{"formula": "free-standing (011̄1) film of hexagonal La₂O₃, space group P-3m1, 6 cation layers thick", "case": "indexed on a 3.9 × 3.9 × 6.1 Å cell, 2×1 cell, with 1 × (3 O replaced by 2 N) on each face per 55 Å² cell", "xc": "r²SCAN+rVV10", "remark": "not checked against measurements", "average bond length of 5-fold coordinated surface N [Å]": 2.60, "average Bader charge on surface N atoms bonded to 5 cations [e]": -1.75, "average bond length of 3-fold coordinated surface O [Å]": 2.33, "average Bader charge on surface O atoms bonded to 3 cations [e]": -1.36, "average bond length of 4-fold coordinated surface O [Å]": 2.49, "average Bader charge on surface O atoms bonded to 4 cations [e]": -1.40}